First-principles data

ωB97M-V/SMD//B3LYP-D4 gives the first intermediate in the aqueous oxidation of the Si-Sb bond of SiH2(OH)-SbH2 (a cluster model of antimony-doped silicon) by H2O2 (3 further explicit waters, etchant at 1 mol/L, multistep oxidation; at this point: adduct) a Si-Sb Wiberg bond order (bond to the leaving group) of 0.88, an intrinsic atomic orbital charge on the central Si of 0.92 e and an intrinsic atomic orbital charge on the leaving Sb of 0.08 e.